Calculated properties

Within r2SCAN meta-GGA, the Y-Co-Ni-Sn compound Y4CoNi3Sn2 in Cm, No. 8 (-0.5% biaxial strain parallel to (010)) is found to have a unit-cell edge length a of 7.674 Å, a lattice parameter b of 7.594 Å, a unit-cell parameter c of 7.145 Å, a ρ of 6.856 g/cc, a mean distance to the closest neighbouring atom of 2.617 Å and a smallest first-neighbour distance of tin of 2.732 Å.

Within WC, iron aluminum silicide (Fe6AlSi) in P-6m2, No. 187 is found to have a DOS near EF (about ±0.2 eV) of 0.800 states/eV per atom, a spin polarisation of the electronic states near the Fermi level of -18.87 % and a highest spin magnetic moment among all atomic sites of 2.088 μ_B.

Within r2SCAN meta-GGA, the Co-Ni-Al compound Co4NiAl3 in P4mm, No. 99 (+3.38% shear, axes [001] and [100]) is found to have a DOS near EF (about ±0.2 eV) of 0.466 states/eV per atom, a spin polarisation of the electronic states near the Fermi level of -25.93 % and a highest spin magnetic moment among all atomic sites of 2.037 μ_B.

Sn3Zn3Se4Te2 in C2/m, No. 12 was studied in r2SCAN meta-GGA, where its DOS near EF (about ±0.4 eV) equals 0.215 states/eV per atom.

rubidium copper fluoride (RbCuF6) in R-3, No. 148 was studied in r2SCAN meta-GGA, where its formation energy from the elements equals -1.60 eV atom⁻¹.

Within r2SCAN meta-GGA, calcium aluminum antimonide (CaAl2Sb2) in R-3m, No. 166 is found to have a ρ of 3.924 g/cc, a mean distance to the closest neighbouring atom of 2.755 Å, a unit-cell edge length a of 4.315 Å, a unit-cell parameter c of 26.58 Å and an average distance from the Sb site to its 3 nearest neighbors of 2.722 Å.

zinc-blende SiGe in F-43m (+2% uniaxial strain along [001]) was studied in rSCAN, where its volume per atom equals 21.6 Å³ per atom.

vanadium telluride (VTe5) in Cmcm, No. 63 was studied in r²SCAN+rVV10, where its ρ equals 6.033 g/cc, its mean distance to the closest neighbouring atom equals 2.773 Å, its unit-cell edge length a equals 3.909 Å, its lattice parameter b equals 14.37 Å, its unit-cell parameter c equals 13.50 Å and its average distance from the V site to its 8 nearest neighbors equals 2.846 Å.

Within PET-OMat-S (machine-learned potential), lanthanum nickel antimonide (La2NiSb) in Pnma, No. 62 is found to have a VRH shear modulus G of 23.56 GPa, an aggregate Young's modulus Y (VRH) of 61.15 GPa, a Poisson's ratio νH in the Hill approximation of 0.298, a longitudinal wave velocity of the polycrystalline aggregate of 3.462 km/s, a transverse wave speed cT in a polycrystalline solid of 1.859 km/s and a θD from elastic constants of 203.8 K.

the Ti-Co-Ga compound Ti2Co3Ga in R-3m, No. 166 was studied in SevenNet-l3i5 (machine-learned potential), where its VRH shear modulus G equals 59.48 GPa, its aggregate Young's modulus Y (VRH) equals 160.4 GPa, its elastic stiffness c11 equals 280.1 GPa, its elastic stiffness c12 equals 128.0 GPa, its elastic stiffness c13 equals 126.9 GPa and its elastic stiffness c33 equals 264.0 GPa.

Within r2SCAN meta-GGA, Cr3AgO8 in C2/m is found to have a calculated band-gap energy of 0.59 eV.

Within r2SCAN meta-GGA, orthorhombic CuSrO2 (+1% axial strain in the [010] direction) is found to have a volume per atom of 13.5 Å³ per atom.

Measurements on Hg2NBr (phase not stated) find a formation enthalpy of 15 kcal/mol, or 0.163 eV/atom. Within DFT-LDA, Hg2NBr in P6_3/mmc, No. 194 (remark: doubtful: it includes the strain energy of another functional's geometry) is found to have a formation energy from the elements of 0.03 eV atom⁻¹.

Mn3Pd3Pt2Ni2 in P4mm was studied in r2SCAN meta-GGA, where its magnetization M equals 1.51 μ_B/atom.

Within mBJ, CaMoS4 in I41/a is found to have an effective mass of electrons of 1.01 m₀.

Within DFT (PBEsol), NiSr2O3Br in P4/nmm, No. 129 (cell parameters taken from Sr2NiO3Cl) is found to have a transverse wave speed cT in a polycrystalline solid of 2.920 km/s and a θD from elastic constants of 393.6 K.

Within HSE06 hybrid DFT, Ba2AuS2Br in R-3m is found to have a formation energy from the elements of -1.76 eV atom⁻¹.

hexagonal NiSrO3 in P6_3/mmc, No. 194 was studied in HISS, where its calculated Eg (direct) equals 3.946 eV.

vanadium germanide (V5Ge3) in P6_3/mcm, No. 193 (-3% biaxial strain parallel to (0001)) was studied in DFT (PBEsol), where its DOS near EF (about ±0.4 eV) equals 0.920 states/eV per atom, its spin polarisation of the electronic states near the Fermi level equals -2.01 %, its highest spin magnetic moment among all atomic sites equals 0.219 μ_B, its elastic strain energy equals 36.37 meV/atom and its average of the two in-plane principal stresses (tension taken as positive) equals -14.82 GPa.

Within r2SCAN meta-GGA, Ca3HfZrO7 in I4mm (on the lattice of Ca3HfTiO7) is found to have a mean distance to the closest neighbouring atom of 2.088 Å and an average distance from the Zr site to its 6 nearest neighbors of 2.007 Å.

Within r²SCAN+rVV10, L1₁-ordered CuPt (-0.5% axial strain in the [11-20] direction) is found to have a DOS near EF (about ±0.2 eV) of 0.390 states/eV per atom and an average electron speed at the Fermi level of 8.026 10⁵ m/s.

MoCo2 in I41/amd was studied in PET-OMat-S (machine-learned potential), where its elastic stiffness c44 equals 134.2 GPa, its Poisson's ratio νH in the Hill approximation equals 0.301, its longitudinal wave velocity of the polycrystalline aggregate equals 6.047 km/s, its transverse wave speed cT in a polycrystalline solid equals 3.227 km/s and its θD from elastic constants equals 468.2 K.

zinc aluminum hafnium nitride (ZnAl2HfN4) in Pm, No. 6 was studied in r2SCAN meta-GGA, where its effective mass of electrons equals 0.33 m₀.

EuCu in P63/mmc was studied in r2SCAN meta-GGA, where its formation energy from the elements equals -0.14 eV atom⁻¹.

Within DFT-LDA, the U-Ru-Ga compound U2Ru2Ga in P4/mbm, No. 127 is found to have a DOS near EF (about ±0.2 eV) of 1.596 states/eV per atom.

Sr2CoIn2O6 in C2/m was studied in WC, where its DOS near EF (about ±0.4 eV) equals 0.261 states/eV per atom, its spin polarisation of the electronic states near the Fermi level equals -87.02 % and its highest spin magnetic moment among all atomic sites equals 2.522 μ_B.

Within DFT-LDA, the Nb-Ni-Al compound NbNi2Al8 in Immm, No. 71 ((100) biaxial strain, ε∥ = +4.5%, ε⊥ = 0) is found to have a calculated band-gap energy of 0.00 eV.

Within DFT (PBEsol), CdGePSb in Cc, No. 9 (67% unlike-species pairs, P1 ordering) is found to have a volume per atom of 26.1 Å³ per atom.

Within PBEsol+DMFT, the Fe-Pt compound Fe3Pt in P2/m, No. 10 (cell parameters taken from Fe3Ni) is found to have a largest persistent d-electron local moment in the paramagnet of 1.883 μ_B and a largest instantaneous d-shell magnetic moment of 2.371 μ_B.

chalcopyrite ZnSiAs2 in I-42d (+3.6% uniaxial strain along [001]) was studied in N12, where its hole effective mass mh* harmonically averaged over directions equals 0.155 m₀.

Within PET-MAD-S 1.6 (machine-learned potential), magnesium cadmium mercury selenide (MgCdHg2Se4) in P-1, No. 2 ((010) biaxial strain, ε∥ = +2.4%, ε⊥ = 0) is found to have an elastic strain energy of 4.650 meV/atom and an average of the two in-plane principal stresses (tension taken as positive) of 1.058 GPa.

Within DFT (PBEsol), lithium technetium oxide (LiTcO4) in Cmcm, No. 63 is found to have a bulk modulus K of 26 GPa.